Q: What does DFT-r2SCAN give for ZrNi4Sn (F-43m)?
A: The unit-cell edge length a is 6.866 Å, the calculated density is 9.124 g/cc and the average nearest-neighbor distance is 2.564 Å.

Q: What does optB86b-vdW give for MgGeAs2 (I-42d)?
A: The calculated E_g^dir is 0.565 eV.

Task: estimate the DFT-PBEsol result for Zr₃Rh₆Fe₂Co (C2/m) (remark: not the ground state).
Answer: near-Fermi-level density of states (DOS, window half-width ≈ 0.4 eV) 1.089 states/eV per atom, spin polarization near the Fermi level -12.65 %, arithmetic mean of the Voigt and Reuss shear moduli 87.35 GPa, Young's modulus (Voigt–Reuss–Hill average) 225.7 GPa, max. atomic spin moment m_s 2.549 μB and ν (Hill average) 0.292

Task: estimate the DFT-PBEsol result for SrScTe₃ (C2/m) (remark: doubtful).
Answer: m_e* 0.87 m₀